Computed values

formula  case  theory  remark  shortest bond length Cl-Mo (to the surface) [Å]  longest bond length Cl-Mo (to the surface) [Å]  height above the adsorbate-free surface's top heavy atom [Å]
adsorbate-free Mo(110)  Cl atom (bonded to 3 Mo of the surface; one of 2 alike) of reacted BCl3 (split into BCl (on Mo) and 2 × Cl (on Mo)), coverage = 0.89/nm2  r2SCAN+rVV10  other products may be lower  2.50  2.56  1.9